Computed values

rhombohedral Ca2WH6 in #166 by r²SCAN (remark: without spin-orbit coupling) => computed band gap 0.2 eV
andradite garnet Ca3Fe2Si3O12 by r²SCAN+U => computed band gap 2.9 eV
Ag16B15NO32 in P1 by r²SCANh => computed band gap 1.8 eV
monoclinic ZnN4H8Cl2 in #12 by HSE06 => computed band gap 6.4 eV